* CrB-type CaSi in Cmcm, neutral O interstitial, 32-atom cell: PBE average DOS within approximately ±0.4 eV of the Fermi level 0.383 states/eV per atom